First-principles data

PBEsol ΔSCF on HSE06 geometries run on SiO2-on-Si3N4 structure, N atom (bonded to 3 Si at 1.67 to 1.75 Å; bonded to the added Si; 6.4 Å into the amorphous Si3N4 from the other interface) at interstitial Si (charge +2; 6.8 Å into the amorphous Si3N4 from the interface) in a stack (remark: atoms' shifts narrowly missed their lab check; one small model of the interface; includes a wider rearrangement of the stack; a bond of the stack has broken) finished: N 1s binding energy shift arising from final-state effects, relative to the average line inside the amorphous Si3N4 in the absence of the defect = 0.12 eV